Calculated properties

In the lab, GeSe2 (phase not stated) shows a formation enthalpy of -90 kJ/mol (298 K). cristobalite-like GeSe2 (I-42d, tetragonal) was studied in r2SCAN+rVV10, where its energy of formation equals -0.3 eV per atom.
PtTiO4 (I41md, tetragonal) was studied in r2SCAN, where its density equals 7.94 g/cm³, its energy above competing phases equals 18 meV/atom and its cohesive energy equals 5.58 eV/atom.
Ta3Ga2 (P4/mbm) was studied in r2SCAN, where its shear modulus equals 120 GPa and its Young's modulus equals 300 GPa.
YSiTe3 (P21/m, monoclinic) was studied in r2SCAN+rVV10, where its calculated band gap equals 0.0 eV.